DFT results

formula & symmetry & system & functional & remark & result \\
\hline
zinc monosulfide & F-43m & 1/2[1-10](111) slip, shuffle set, 2% biaxial tensile strain in the slip plane & HSE06 on r2SCAN geometries & not checked against measurements & unstable stacking energy, atoms relaxed only perpendicular to the fault plane 995 mJ/m² \\
a free-standing (010) film of 6 cation layers cut from polar orthorhombic (Pca21) HfO2 & - & polar axis c, with 2 × (O added as a peroxide) on each face per 26 Å² cell & one-shot HSE06 on r2SCAN+rVV10 orbitals and geometries & this method missed its lab check; the k-mesh can miss a band edge & IP (bulk VBM, higher-vacuum-level side) 10.31 eV; E_vac − E_VBM(bulk) on the side with the lower vacuum level 9.01 eV \\
the reaction cyclo[CH2CH2CH2CH2CH2]* → cyclo[CH2CH2CH2CH2CH]* + H* on Si-terminated C54-TiSi2(111) & - & - & r2SCAN+rVV10//rev-vdW-DF2 & the same calculation in rev-vdW-DF2 missed its lab check & activation energy from the adsorbed reactant 1.48 eV; saddle-point energy with respect to the gaseous reactant 1.07 eV \\
aqueous cleavage of the Si-O bond of Si(OH)3-OSO2OH (a cluster model of SiO2 in sulfuric acid) by OH⁻ & - & 3 additional explicit water molecules, 1 M etchant, associative mechanism & ωB97M-V/C-PCM//B3LYP-D4 & this method missed its lab check; the change with temperature is unreliable & decadic logarithm of the Eyring–Polanyi rate per bond in s⁻¹ at 80 °C with etchant at 1 mol dm⁻³ 5.2 \\
diamond cubic Si & Fd-3m & N on Si's site next to interstitial F, in its lowest form at each charge & HSE06 & it may have changed its form & change in defect formation energy at +1.5% volumetric strain under hydrostatic deformation, charge state 0 84 meV; change in defect formation energy at -2% biaxial strain in the (001) plane, most favorable orientation, charge state 0 -264 meV; change in defect formation energy at +2% biaxial strain in the (001) plane, most favorable orientation, charge state 0 70 meV; formation energy at +1% strain under [110] uniaxial stress relative to the unstrained crystal, charge state 0, energetically most favourable orientation -101 meV \\
Σ5 (430)/(100)[001] asymmetric tilt grain boundary in diamond-cubic Ge & - & - & HSE06 & not checked against measurements & separation energy 1.94 J/m^2 \\
amorphous Al2O3 surface bearing 7.2 OH groups per nm² & - & reaction O-H* + AlMe3 → O-AlMe2* + CH4 (AlMe3 = trimethylaluminium) at a full inhibitor layer of (dimethylamino)trimethylsilane (bound by SiMe3(NMe2) + H* → SiC3H9* + C2H7N; 2.7 per nm²), less one molecule per cell,, in-plane cell area 1.11 nm², pressure of the gas 10 Pa & transition-state theory on r2SCAN+rVV10 & not checked against measurements; one patch of a glass that a learned potential made; the slab has a lower form; with estimated vibrations & lg(r_net / s⁻¹) per site, competing pathways excluded, T = 150 °C 4.5; lg(r_net / s⁻¹) per site, competing pathways excluded, T = 250 °C 4.4; lg(r_net / s⁻¹) per site, competing pathways excluded, T = 350 °C 4.4 \\
fluorinated monoclinic HfO2(-111), with 18.3 F per nm² & - & reaction Hf(hfac)2* + F* + Hhfac(g) → Hf(hfac)3* + HF(g) at a top Hf atom (originally bonded to already come out onto the surface, 6.3 Å from its site, and has 6 F), in a rebuilt form of the surface, 1.31 nm² cell & ωB97M-V//r2SCAN+rVV10 & not checked against measurements; crowded by its periodic images; the surface has many rebuilt forms, and lower ones may exist; the surface is metastable, as it has a lower form & reaction energy of the ligand's uptake 0.28 eV \\
polar Pca2₁ phase of ZrO2 with 6.25 cat.% Si & - & εxx = εyy = 0% referred to the polar phase's (111) plane, this phase's own lowest-energy orientation, one SQS realization, Zr30Si2O64 & r2SCAN+rVV10 & - & average effective coordination number of Si 4.8; average bond length of Si 1.734 angstrom; average effective coordination number of Zr 6.4; average bond length of Zr 2.131 angstrom; average effective coordination number of O 3.0; average bond length of O 2.083 angstrom \\
hexagonal close-packed elemental ruthenium & - & diffusion of the Cu_Ru-Vac_Ru complex, path: the lowest for long-range travel & PBEsol & - & migration barrier Em 2.12 eV \\
SiO2 on Si0.75Ge0.25(001) strained to Si & - & Si dangling bond (backed by two Si and one Ge, a model of the Pb1 centre) near the interface, 1.0 Å into the Si0.75Ge0.25 from interface 1, total charge 0, reaction: Si• + HCl → Si-Cl + H & LC-ωPBE & one path at one site in one model; a route with other bond changes is lower; not checked against measurements & energy at the top of the minimum-energy path relative to the unreacted neutral dangling bond and isolated HCl 2.07 eV \\
the aqueous cleavage of the Si-N bond of Si(OH)3-NHCH3 (a cluster model of SiCN) by water (helped by H3PO4) & - & 3 further explicit waters, etchant at 1 mol/L, associative path & r2SCAN-D4/SMD//B3LYP-D4 & this method missed its lab check; in ωB97M-V/SMD it lies below a neighboring minimum, so is no barrier from that side & ΔG of TS2 vs. separated reactants (H transfer, 25 °C) -28.1 kJ/mol \\
I⁻ + TiCl3⁺ ion-pair channel of gas-phase TiCl3I under electron impact & - & - & r2SCAN-D4//ωB97X-D3(BJ) & not checked against measurements & thermodynamic threshold (T = 0 K) 8.35 eV \\
carbon & Fd-3m & struck C lattice atom, 184-atom simulation box at 0 K, one trajectory at recoil energy 46.9 eV, 4 bonded C neighbours, knock-on along [0.69 1 -0.38] at 54° to the direction towards one of them, C atom 4.3 Å forward along the recoil axis and 0.8 Å off it & r2SCAN molecular dynamics & - & number of C lattice sites left unoccupied 1; residual misplaced atom count (interstitial, shifted or anti-site) 2; number of same-species replacements 0.00; distance between the initial and final positions of the primary knock-on atom (PKA) 3.8 angstrom \\
β-Si3N4(0001) termination carrying 6.0 NH2 + 6.0 NH per nm² & - & surface N atom (bonded to 2 H and Si, and to Al of the adsorbate; donating an H bond to N; level with the adsorbate-free surface's top heavy atom) beside intact adsorbed AlHMe2, surface coverage 0.67 nm⁻² & r2SCAN on r2SCAN+rVV10 geometries & - & ground-state q_Bader(N) -1.73 e; N Bader charge (core-hole state, incl. hole charge) -1.52 e \\
aqueous-phase, H2PO4⁻-mediated Si–N hydrolysis of the SiN_x cluster model Si(NHSiH3)2F-NHSiH3 & - & extra explicit waters: 3, etchant: 1 M, mechanism: associative, path: alternative to the lowest found & LC-ωPBE-D3(BJ)/SMD//B3LYP-D4 & this method missed its lab check; ωB97M-V's Si-N barriers are far below those from measured etch rates & ΔG‡ at 25 °C (maximum rise in G from the reactants or any prior minimum) 44.3 kJ/mol \\
Co atom inserted into amorphous HfSiO4 & - & averaged over the lowest-energy site in each cell & PBEsol on r2SCAN geometries & not checked against measurements; a learned potential made the glass; this method may prefer other sites & (+1/0) CTL above the VBM 3.03 eV; (0/-1) CTL above the VBM 3.12 eV \\
N(CH3)3 adlayer on the Al/Ni-terminated NiAl(110) surface & - & surface cell area 0.94 nm² & r2SCAN+rVV10//rev-vdW-DF2 & not checked against measurements & coverage-averaged adsorption energy at 1.1/nm², per adsorbate, negative when stable -1.11 eV; coverage-averaged adsorption energy at 2.1/nm², per adsorbate, negative when stable -0.98 eV \\
CaPtAs & I41md & r2SCAN-optimized geometry & HSE06 & - & ρλ along the a axis at constant λ 18.9 ×10⁻¹⁶ Ω m²; product of bulk resistivity and electron mean free path for current along c, with constant mean free path 50.8 ×10⁻¹⁶ Ω m²; product of bulk resistivity and electron mean free path ρ0λ (constant λ, conductivity averaged over directions) 23.9 ×10⁻¹⁶ Ω m² \\
h-BN-like AlN with 33.3% Lu substitution on the cation sublattice, layers constrained to be planar & - & pinned to the wurtzite polymorph's (0001) surface mesh, biaxial in-plane strain of -2%, cation disorder from a single Al32Lu16N48 SQS & LDA & not checked against measurements & a-axis length 3.224 angstrom; c-axis lattice constant 4.736 angstrom \\
N in place of one Ti atom 5.1 Å below the Si/Ti-terminated TiSi(210) surface & - & axes b < c < a, N relaxes off the site & rev-vdW-DF2 & - & vertical position of N above the clean surface's outermost atoms -4.10 angstrom; distance of N from the ideal lattice position 1.74 angstrom; distance from the nitrogen atom to its nearest silicon neighbor 1.89 angstrom; distance from the nitrogen atom to its nearest titanium neighbor 2.03 angstrom; Bader effective charge of N -1.89 e; largest atomic displacement in the host lattice 0.32 angstrom \\
Ta(CH3)Cl2 surface species on an Al3Ta(110) slab with aluminum termination & - & - & rev-vdW-DF2 & - & shortest Ta(adsorbate)–Ta(surface) bond length 2.62 angstrom; d(Ta_ads–Al_surf), shortest 2.72 angstrom; d(C_ads–Al_surf), shortest 2.21 angstrom; d(Cl_ads–Al_surf), shortest 2.43 angstrom; intra-adsorbate Ta–C bond length 2.31 angstrom; maximum C-H bond length within the adsorbate 1.12 angstrom \\
gaseous SiMeBr & - & name: bromo(methyl)silicon & ωB97M-V without VV10//ωB97X-D3(BJ) & not checked against measurements & isotropic static electronic polarizability 10.1 Å^3 \\
a-InGaZnO4 model prepared by cooling at 270 K/ps & - & In atom (bonded to 5 O; 2.64 Å from the defect) at an O vacancy holding one H (charge +1; as H on metal; the missing O was bonded to 2 In and 2 Zn; nearest metals Zn at 1.8 Å, Zn at 1.8 Å, In at 2.6 Å, In at 2.7 Å and Ga at 2.8 Å) & r²SCAN & such values missed their lab check, which had only other elements; a learned potential made the glass & C_Q (e²qQ/h) of ¹¹⁵In 295 MHz; electric-field-gradient (EFG) asymmetry η 0.68 \\